Computed values

crystal  space group  theory  net moment [μB per atom]
CuSbTe2  P63mc  r²SCAN  0.00
IrLiTe  No. 194  r2SCAN+rVV10  0.00